Computed values

Co5Si (space group C2/m)
functional: r2SCAN
elastic stiffness constant C46: 2.4 GPa